{"formula": "peroxide defect formed by hole self-trapping (charge state +2) in a-InGaZnO4", "case": "on atoms no more than a few Å from an O site at the VB top that originally had one Ga–O bond of 1.87 Å and Zn–O bonds of 1.94 and 2.07 Å", "xc": "DD-PBE0", "remark": "a learned potential made the glass; not checked against measurements, and a related check on crystals missed; one site in one model", "Ec − ε(2+/0) [eV]": 1.93, "ε(2+/0) − Ev [eV]": 1.50}
{"formula": "α-cristobalite SiO2(101) with 4.9 single silanols per nm²", "case": "O atom (in C6H20HfLaN3O2; bonded to 2 H and La; donating an H bond to O) of the adsorbed product of the step La-O-H* + Hf(NMe2)4 → La-O-Hf(NMe2)3* + HNMe2 (earlier: LaCp3 binds at O-H and loses Cp as CpH, then H2O replaces the grafted group's Cp with OH, releasing CpH (twice)), coverage 0.61 per nm²", "xc": "r2SCAN+rVV10", "remark": "the product may have lower forms", "min. O-H bond distance [Å]": 0.96, "maximum O–H bond length [Å]": 0.99, "bonded O–La distance [Å]": 2.65, "length of the hydrogen bond donated to oxygen, measured between H and the acceptor [Å]": 1.72, "height above the topmost non-hydrogen atom of the adsorbate-free surface [Å]": 2.2}